{"compound": "w-Al0.75Sc0.25N with 6.25% Ge and 2.08% compensating vacancies on the cation sublattice", "system": "σ = 0, single SQS configuration, Al32Sc12Ge3N48", "method": "HSE06", "remark": "this method missed its lab check", "theoretical band gap (counting any defect levels) [eV]": 3.90}
{"compound": "(Al,Ge):ZrO2, tetragonal P42/nmc, 6.25% Al plus 3.12% Ge cation-site substitution with compensating vacancies on 1.56% of O sites", "system": "σ = 0, single SQS configuration, Zr29Al2GeO63", "method": "PBEsol", "remark": "not checked against measurements", "theoretical band gap (counting any defect levels) [eV]": 3.84}
{"compound": "wurtzite AlN with In on 25% of the cation sites, with the dopants confined to every second basal plane", "system": "stress-free, Al36In12N48 cell, lowest unconstrained path found for polarization reversal in 48 formula units", "method": "HSE06 on r²SCAN+rVV10 geometries", "theoretical band gap (at the transition state) [eV]": 3.13}
{"compound": "180° wall between polar domains on the (10-10) plane of wurtzite AlN", "system": "IDB* zigzag inversion domain boundary, -2% biaxial strain perpendicular to the c axis", "method": "r²SCAN+rVV10", "remark": "not checked against measurements; small changes of the gap are unreliable", "theoretical band gap (of a single domain, on the supercell's k-mesh) [eV]": 5.26, "theoretical band gap (with the walls, on the supercell's k-mesh) [eV]": 5.18, "valence band edge relative to a single domain's [eV]": 0.05, "conduction band edge relative to a single domain's [eV]": -0.03}
{"compound": "scandium-doped wurtzite GaN (8.33% of cation sites)", "system": "film orientation (0001), -3% biaxial strain, Ga44Sc4N48 simulation cell, one quasi-random structure", "method": "HSE06 on r²SCAN+rVV10 geometries", "remark": "this method missed its lab check", "theoretical band gap (counting any defect levels) [eV]": 3.54}
{"compound": "NaCl-type Zn0.67Mg0.33O with Be substituting 8.33% of the cations", "system": "σ = 0, single SQS configuration, Zn28Mg16Be4O48", "method": "HSE06 on r²SCAN+rVV10 geometries", "remark": "this method missed its lab check", "theoretical band gap (counting any defect levels) [eV]": 3.61}
{"compound": "tetragonal P42/nmc phase of ZrO2 with 6.25% Si on cation sites, the dopants filling neighbouring cation planes one after another, planes normal to the polar phase's c axis", "system": "unstrained Zr30Si2O64 supercell", "method": "HSE06", "remark": "not checked against measurements; the tetragonal cell is distorted, and is tetragonal only on average", "theoretical band gap (counting any defect levels) [eV]": 5.73}
{"compound": "polar orthorhombic (Pca21) Hf0.5Zr0.5O2 with Ce on 6.25% of the cation sites", "system": "(111) film at +2% biaxial strain, one quasi-random Hf15Zr15Ce2O64 cell, lowest unconstrained path found for polarization reversal in 32 formula units", "method": "HSE06 on r²SCAN+rVV10 geometries", "remark": "the saddle is unconfirmed", "theoretical band gap (at the transition state) [eV]": 3.97}
{"compound": "antipolar o-Hf0.5Zr0.5O2 (Pbca) containing 12.5% Al and 6.25% Ce on a cation basis plus compensating V_O on 3.12% of the O sublattice", "system": "σ = 0, single SQS configuration, Hf13Zr13Al4Ce2O62", "method": "r²SCAN+rVV10", "remark": "not checked against measurements", "theoretical band gap (counting any defect levels) [eV]": 1.94}
{"compound": "polar orthorhombic HfO2 with Ti substituting for 6.25% of the cations", "system": "film constrained in plane to the (001) net of the polar phase, biaxially strained by -1%, own lowest-energy orientation, alloy modeled by one Hf30Ti2O64 SQS", "method": "HSE06 on r²SCAN+rVV10 geometries", "remark": "not checked against measurements", "theoretical band gap (counting any defect levels) [eV]": 4.70}
{"compound": "polar orthorhombic (Pca21) ZrO2 with Gd on 6.25% of the cation sites and compensating vacancies on 1.56% of the O sites", "system": "(001) film at -1% biaxial strain, one quasi-random Zr30Gd2O63 cell", "method": "PBEsol", "remark": "not checked against measurements; 4f levels left out", "theoretical band gap (counting any defect levels) [eV]": 3.53}
{"compound": "polar orthorhombic (Pca21) Hf0.5Zr0.5O2 with Sc on 6.25% of the cation sites and compensating vacancies on 1.56% of the O sites", "system": "(111) film at +3% biaxial strain, one quasi-random Hf15Zr15Sc2O63 cell, uniform polarization reversal with the polar and spacer layers swapping roles", "method": "HSE06 on r²SCAN+rVV10 geometries", "remark": "the band's highest image may be no saddle", "theoretical band gap (at the transition state) [eV]": 5.19}
{"compound": "polar Pca2₁ Hf0.5Zr0.5O2 containing Ga on 6.25% of cation sites together with compensating O-site vacancies on 1.56% of O sites", "system": "film orientation (001), 0% biaxial strain, Hf15Zr15Ga2O63 simulation cell, one quasi-random structure", "method": "r²SCAN+rVV10", "remark": "not checked against measurements", "theoretical band gap (counting any defect levels) [eV]": 4.02}
{"compound": "monoclinic (P21/c) Hf0.5Zr0.5O2 with Ca on 6.25% of the cation sites and compensating vacancies on 3.12% of the O sites", "system": "clamped to the polar phase's (001) plane at -2% biaxial strain, in its own lowest orientation, one quasi-random Hf15Zr15Ca2O62 cell", "method": "HSE06 on r²SCAN+rVV10 geometries", "remark": "not checked against measurements", "theoretical band gap (counting any defect levels) [eV]": 5.37}
{"compound": "NaCl-type GaN with Er substituting 16.7% of the cations", "system": "σ = 0, single SQS configuration, Ga40Er8N48", "method": "HSE06 on r²SCAN+rVV10 geometries", "remark": "this method missed its lab check; 4f levels left out", "theoretical band gap (counting any defect levels) [eV]": 2.59}
{"compound": "TiO2 in its anatase form", "system": "(100)-oriented film under +0.5% biaxial strain, space group Imma", "method": "r²SCAN+rVV10", "remark": "not checked against measurements", "theoretical band gap [eV]": 2.56}